Computed values

When MgCd2Se3 (Imm2) is calculated with PBEsol+D3(BJ), the hole mass (harmonic mean over directions) is 0.283 m_e.

When Y3Sc4N7 (R-3m) (R-3m order with 43% unlike pairs) is calculated with r2SCAN, the hole mass (harmonic mean over directions) is 0.367 m_e and the energy relative to the R3m order is -1.292 meV/atom.

We ran GLLB-SC on cubic PbTiO3 (Pm-3m) and found that its hole mass (harmonic mean over directions) is 0.534 m_e.

When alpha-quartz GeO$_2$ (+1.5% equibiaxial strain in (11$\bar{2}$0), other strain components zero) is calculated with PBE (remark: doubtful), the hole mass (harmonic mean over directions) is 4.463 m_e.

We ran PBE on InGaAl5As7 (Cm) and found that its hole mass (harmonic mean over directions) is 0.184 m_e.

When AgIn$_2$LiTe$_4$ (I$\bar{4}$) is calculated with PBEsol, the hole mass (harmonic mean over directions) is 0.229 m_e, the shear modulus (Hill average) is 12.16 GPa, the Young's modulus (Hill average) is 32.54 GPa, the elastic constant C11 is 42.95 GPa and the elastic constant C12 is 27.82 GPa.

We ran PBEsol+D3 on BeS$_4$Zn$_3$ (P3m1) and found that its hole mass (harmonic mean over directions) is 0.484 m_e.

We ran mBJ on O$_6$SeTl$_6$ (R$\bar{3}$) and found that its hole mass (harmonic mean over directions) is 1.319 m_e.

We ran LDA on BaHf$_2$O$_6$Sr (P4/mmm) (remark: doubtful) and found that its hole mass (harmonic mean over directions) is 1.195 m_e.

When HfO$_6$Sr$_2$Ti (Amm2) (-1.6% (010) biaxial strain) is calculated with PBEsol, the hole mass (harmonic mean over directions) is 1.226 m_e and the mean in-plane stress, positive in tension is -5.447 GPa.

When CdTe$_2$Zn (Cm) is calculated with optB88-vdW, the hole mass (harmonic mean over directions) is 0.188 m_e.

When Ga$_3$InSSe$_3$ (P3m1) (-1% (0001) biaxial strain) is calculated with rev-vdW-DF2, the hole mass (harmonic mean over directions) is 0.224 m_e, the energy relative to the unstrained cell is 1.766 meV/atom and the mean in-plane stress, positive in tension is -1.049 GPa.

When MoSe$_8$W$_3$ (Imm2) is calculated with rVV10, the hole mass (harmonic mean over directions) is 0.930 m_e.

We ran PBE+D3 on MgO$_2$Zn (P3m1) (+2% equibiaxial strain in (10$\bar{1}$0), other strain components zero) (remark: doubtful) and found that its hole mass (harmonic mean over directions) is 0.758 m_e.

When a 2D sheet of CdF$_4$Zn (+1.2% uniaxial strain along the shortest lattice vector) is calculated with PW91 (remark: doubtful), the hole mass (harmonic mean over directions) is 3.123 m_e.

We ran WC on Cl$_2$IK$_3$ (P$\bar{6}$m2) (external pressure of 8 GPa) and found that its hole mass (harmonic mean over directions) is 0.675 m_e.

We ran PBE on Ba$_3$HfO$_9$Ti$_2$ (P4/mmm) (remark: doubtful) and found that its hole mass (harmonic mean over directions) is 1.298 m_e.

When GeSSnTe (R3m) (shear strain of +2.25% between the [1$\bar{1}$00] and [0001] directions) is calculated with r²SCAN+rVV10, the hole mass (harmonic mean over directions) is 0.109 m_e, the energy relative to the unstrained cell is 1.411 meV/atom and the shear stress is 0.765 GPa.

When LaLuNbO$_8$Ta (P2) (+2% (010) biaxial strain) is calculated with AM05, the hole mass (harmonic mean over directions) is 1.899 m_e.

We ran LDA on a 2D sheet of MoS$_2$ (biaxial strain ε$_∥$ = +1.2%) and found that its hole mass (harmonic mean over directions) is 2.482 m_e.

We ran PBEsol on Mo$_2$SSe$_3$ (P$\bar{6}$m2) (-1.5% equibiaxial strain in (0001), other strain components zero) and found that its hole mass (harmonic mean over directions) is 1.225 m_e.

We ran PBE on AlGaN$_2$ (P3m1) (+1% equibiaxial strain in (0001), other strain components zero) and found that its hole mass (harmonic mean over directions) is 0.996 m_e.

When high quartz (O$_2$Si) (+3% (10$\bar{1}$0) biaxial strain) is calculated with PBE (remark: doubtful), the hole mass (harmonic mean over directions) is 2.408 m_e.

When InGa2AlTe4 (P3m1) is calculated with r2SCAN, the hole mass (harmonic mean over directions) is 0.252 m_e.

We ran PBE on InGa2Al3Sb6 (P31m) (-3.6% uniaxial strain along [0001]) (remark: doubtful: the gap is so narrow that the bands may be inverted) and found that its hole mass (harmonic mean over directions) is 0.352 m_e.

We ran r2SCAN on AgBiLi$_2$ (Cmcm) (remark: doubtful) and found that its hole mass (harmonic mean over directions) is 0.197 m_e.

When AlO$_3$Y (Imma) (-1% (001) biaxial strain) is calculated with LDA, the hole mass (harmonic mean over directions) is 0.961 m_e.

We ran PBE on GeO$_4$PbSr (P2$_1$2$_1$2$_1$) (+2.25% equibiaxial strain in (010), other strain components zero) and found that its hole mass (harmonic mean over directions) is 2.277 m_e, its energy relative to the unstrained cell is 6.190 meV/atom and its mean in-plane stress, positive in tension is 2.833 GPa.

We ran PBE+D3(BJ) on a 2D sheet of In$_8$SSe$_5$Te$_2$ (uniaxial ΔL/L$_0$ = -3% along the in-plane direction orthogonal to a shortest lattice vector) and found that its hole mass (harmonic mean over directions) is 0.586 m_e.

We ran PBEsol on HfSi7C8 (Pm) (remark: doubtful) and found that its hole mass (harmonic mean over directions) is 1.028 m_e.

We ran mBJ on InGa2Al2N5 (R3m) and found that its hole mass (harmonic mean over directions) is 0.840 m_e.

When WMoSe2Te2 (P3m1) (-1.5% uniaxial strain along [11-20]) is calculated with LDA, the hole mass (harmonic mean over directions) is 1.247 m_e.